[hybrid DFT (HSE06)] monoclinic Fe(NH3)2PO4 (space group P2_1/c): theoretical lowest direct bandgap = 3.96 eV
[DFT (r2SCAN)] tetragonal TaCo2Rh (space group P4/mmm): optical dielectric constant (real part, 633 nm) = 24, ε2 at 633 nm = 44
[hybrid DFT (HSE06)] Ba3SnTe4 (space group P4/mmm): theoretical lowest direct bandgap = 1.39 eV, theoretical band gap in the presence of spin-orbit coupling = 1.23 eV, theoretical Eg^dir (with SOC) = 1.23 eV
[DFT (r2SCAN)] cubic NbMn4Ru (space group F-43m): unscreened Drude plasma energy = 2.19 eV, energy of the lowest-lying plasmon = 10.02 eV, absorptance averaged over the solar spectrum in the opaque limit = 38 %, fraction of daylight transmitted by a 10-nm-thick film = 12 %, average interband ε₂ between 800 and 2500 nm = 49
[DFT (r2SCAN)] tetragonal TbIrSi3 (space group I4mm): average volume per atom = 17 A^3/atom
[r2SCAN + spin-orbit coupling] FrCl (space group Fm-3m): VB split-off energy = 0.46 eV, valence-band spin splitting = 0.00 meV, α (VB spin splitting) = 0.00 eV Å, spin splitting ΔCB = 0.00 meV, spin-splitting strength α in the conduction band = 0.00 eV Å
[DFT (r2SCAN)] tetragonal Hf2TiTaN (space group P4/mmm): average volume per atom = 16 A^3/atom
[DFT (r2SCAN)] rhombohedral Ni4Zn (space group R-3m): mean atoms-in-molecules (AIM) charge on Ni = -0.04 e, mean atoms-in-molecules (AIM) charge on Zn = 0.17 e